Computed values

trigonal CuLuNBr (space group No. 156), at the lattice parameters of LuCuNI | GW (G0W0 from PBE) (remark: doubtful) | computed band gap: 2.2 eV
Ta3V7C6 (space group P-62m) | PBE (remark: doubtful: it includes the strain energy of another functional's geometry) | energy of formation: -0.2 eV per atom
tetragonal NbFeBa$_2$O$_6$ (space group No. 123), 7.5 GPa | HSE03 | net moment: 0.5 μB per atom
monoclinic MoSSe (space group No. 8), 0.5 GPa | GFN1-xTB (tight binding) (remark: doubtful: it relaxed to a cell whose proportions differ from the given one's by over 8%) | volume: 19 Å³ per atom